DFT results

PBEsol + Boltzmann transport with a constant mean free path run on Zr2TlC (space group P63/mmc), r2SCAN structure (remark: not checked against measurements) finished: orbital magnetoresistance with the field perpendicular to the current (three-axis average, field × mean free path = 100 T nm) = 2.0 %, orbital magnetoresistance with the field perpendicular to the current (three-axis average, field × mean free path = 1000 T nm) = 44 %, orbital Δρ/ρ (B ∥ I, three-axis average, Bℓ = 100 T nm) = 0.41 %, orbital Δρ/ρ (B ∥ I, three-axis average, Bℓ = 1000 T nm) = 6.5 %
transition-state theory on r2SCAN+rVV10 run on a single Rh adatom on bare α-Al2O3(0001) (remark: this method missed its lab check on barriers) finished: surface-diffusion hop rate per path, lowest-barrier direction, 25 °C = 60000 s⁻¹, surface-diffusion hop rate per path, lowest-barrier direction, 100 °C = 2e+06 s⁻¹, surface-diffusion hop rate per path, lowest-barrier direction, 250 °C = 1.1e+08 s⁻¹, surface-diffusion hop rate per path, lowest-barrier direction, 400 °C = 1e+09 s⁻¹
r2SCAN+rVV10 run on Si₄O₅N₂ (amorphous), one H2 molecule, at rest in the lowest-energy site of one cell, centered 2.85 Å from the nearest atom of the pristine glass, shortest contact H–O 2.72 Å (remark: a learned potential made the glass) finished: net AIM charge on the molecule = 0.01 e, length of the intramolecular bond (r_intra) = 0.746 Å, maximum host-atom displacement = 0.03 Å, strain energy E_strain of the host glass = 0.00 eV
transition-state theory on rev-vdW-DF2//r2SCAN+rVV10 run on adsorbate-free GaN(11-20), reaction Be (adatom) + Ga (top layer) → Be (top layer) + Ga (adatom) (an adatom's exchange into the top layer), periodic surface cell, 1.14 nm² (remark: not checked against measurements) finished: log10 of the rate coefficient for crossing the barrier, in s⁻¹, at 700 °C = 9.7, log10 of the rate coefficient for crossing the barrier, in s⁻¹, at 900 °C = 10.2, log10 of the rate coefficient for crossing the barrier, in s⁻¹, at 1100 °C = 10.7
transition-state theory on RPBE run on individual Ni adatom on the (100) face of nickel (remark: the same calculation in r2SCAN+rVV10 missed its lab check on barriers) finished: surface-diffusion hop rate per path, lowest-barrier direction, 25 °C = 4.7 s⁻¹, surface-diffusion hop rate per path, lowest-barrier direction, 100 °C = 1100 s⁻¹, surface-diffusion hop rate per path, lowest-barrier direction, 250 °C = 600000 s⁻¹, surface-diffusion hop rate per path, lowest-barrier direction, 400 °C = 1.9e+07 s⁻¹
DFT-LDA run on TiO₂:In (rutile, 4 In_Ti + 2 V_O in 8 f.u.), lowest arrangement found, stress-free, space group Imma, the ideal rutile cell's axes a ≤ b (remark: not checked against measurements; the rutile cell is probably only metastable) finished: unit-cell edge length a = 4.697 Å, cell parameter along the b axis = 4.697 Å, lattice parameter c = 3.160 Å, V/f.u. = 34.74 Å^3, largest deviation of α, β or γ from 90° = 4.9 deg
r2SCAN on HSE06 geometries run on monoclinic HfZrO₄ (space group Pc), C_O, polar orthorhombic phase, Hf and Zr in alternate (001) planes, charge +3, spin 1/2, on the O site with 2 Hf and 2 Zr at a mean 2.19 Å, about C1 symmetry, nucleus: C with 2 O at 1.38 to 1.39 Å, 1 Hf at 2.26 Å and 2 Zr at 2.32 to 2.74 Å, part of the defect and with the most spin (remark: in a test radical the isotropic part was over 25% off the all-electron value) finished: ¹³C Fermi contact term a = 125 MHz, ¹³C anisotropic hyperfine parameter b (A∥ = a + 2b) = 65.7 MHz
rev-vdW-DF2 run on CH₃C(CH)C(CH)CH₃ adsorbed on the Ru(10-11) surface finished: net atoms-in-molecules (AIM) charge of the adsorbate = -0.76 e, change in work function due to adsorption of one adsorbate per 0.93 nm² = -0.95 eV, highest-frequency harmonic mode of the adsorbate = 3020 1/cm
rev-vdW-DF2 run on C5H5 adsorbed on the Al/Rh-terminated RhAl(110) surface, cell cross-section 1.77 nm^2 finished: φ (coverage 2.3 nm⁻²) = 3.96 eV, Bader net charge per adsorbed species (mean) at 2.3/nm² = -0.63 e, φ (coverage 2.8 nm⁻²) = 3.83 eV, Bader net charge per adsorbed species (mean) at 2.8/nm² = -0.69 e, φ (coverage 3.4 nm⁻²) = 4.06 eV, Bader net charge per adsorbed species (mean) at 3.4/nm² = -0.53 e
r2SCAN meta-GGA run on beta-Ga2O3 (space group C2/m), F on O's site next to N on O's site, in its lowest form at each charge (remark: the supercell may bias an open shell's anisotropy; not checked against measurements) finished: minimum eigenvalue of the elastic dipole tensor P(q = +1), electron chemical potential at the VBM (positive for a defect that expands the host) = 1.7 eV, middle eigenvalue of the elastic dipole tensor, charge state +1, E_F at the valence band maximum (positive for lattice expansion) = 3.2 eV, highest principal component of the elastic dipole tensor, P_max (charge state +1, Fermi level at the valence band maximum, positive for expansion of the host) = 6.7 eV
rev-vdW-DF2 run on the reaction cyclo[CH2CH2CH2CH2CH2CH]* → cyclo[CH2CH2CH2CH2CHCH]* + H* on W(110) (remark: not checked against measurements) finished: energy change of the surface reaction, each species adsorbed on its own = -0.86 eV
r2SCAN with half a core hole run on amorphous multicomponent oxide with In, Ga and Zn cations in a mole ratio of 2:1:1, O atom (neighbours In at 2.07 Å (which has 6 O), In at 2.09 Å (6 O), In at 2.11 Å (6 O)), quenched sample no. 3, free of defects, convolved with a 1 eV broadening function, energies calibrated on the observed peak of ZnO (remark: such values missed their lab check; a learned potential made the glass) finished: E_onset (O K-edge, σ = 0.25 Mb) = 531.10 eV, O K-edge XAS centroid (528–548 eV) = 538.32 eV, position of the 1st of 2 absorption peaks at the O K edge = 533.2 eV, O K-edge XAS peak position (peak 2 of 2) = 540.1 eV